At the GGA-PBEsol level, Mg3Zn3S4Se2 in No. 99 (remark: doubtful: the gap is so narrow that the bands may be inverted) shows a harmonic mean of the directional hole effective masses of 0.536 m_0.
According to GGA-PBEsol, KRb4CuO2Se in No. 123 (remark: doubtful) has a harmonic mean of the directional hole effective masses of 2.440 m_0.
At the GGA-PBEsol level, Ag3NbS2TeSe in No. 8 shows a harmonic mean of the directional hole effective masses of 0.563 m_0, a Voigt–Reuss–Hill shear modulus of 13.85 GPa, a Hill-averaged Young's modulus of 35.63 GPa, a max. Γ phonon freq. (computed cell) of 387.3 cm^-1, an energy relative to the composition-weighted average of Ag3NbS2Se2 and Ag3NbS2Te2 in their Cmm2 forms of -2.531 meV per atom and a Hill-averaged Poisson ratio of 0.286.
At the HSE level, PbHgSeTe in No. 8 shows a harmonic mean of the directional hole effective masses of 0.240 m_0.
According to GGA-PBEsol, CsAsO3 in No. 59 (remark: doubtful) has a harmonic mean of the directional hole effective masses of 3.105 m_0.
According to r²SCAN, Pb3HgSe2Te2 in No. 166 has a harmonic mean of the directional hole effective masses of 0.835 m_0.
According to r²SCAN+SOC, ZnCd2Al2Te6 in No. 1 has a harmonic mean of the directional hole effective masses of 0.399 m_0.
According to GGA-PBEsol, CdMg3ZnS2Te3 in No. 8 has a harmonic mean of the directional hole effective masses of 0.608 m_0, a Voigt–Reuss–Hill shear modulus of 15.72 GPa, a Hill-averaged Young's modulus of 42.34 GPa, a max. Γ phonon freq. (computed cell) of 343.9 cm^-1, an energy relative to the composition-weighted average of CdZn4S2Te3 and CdMg4S2Te3 in their Cm forms of 35.55 meV per atom and a Hill-averaged Poisson ratio of 0.347.
According to r²SCAN+D3(BJ)-ATM+SOC, Tl2MgSiS4 in No. 121 has a harmonic mean of the directional hole effective masses of 0.666 m_0.
According to r²SCAN+D3(BJ), Mg2GeO4 in Cmc21 has a harmonic mean of the directional hole effective masses of 1.765 m_0.
At the LDA level, NaCaP in No. 189 shows a harmonic mean of the directional hole effective masses of 0.434 m_0, a Voigt–Reuss–Hill shear modulus of 35.93 GPa, a Hill-averaged Young's modulus of 86.98 GPa, a second-order elastic constant C11 of 92.63 GPa and a second-order elastic constant C12 of 26.76 GPa.
According to GGA-PBEsol, GaAl4As3Sb2 in No. 160 has a harmonic mean of the directional hole effective masses of 0.160 m_0.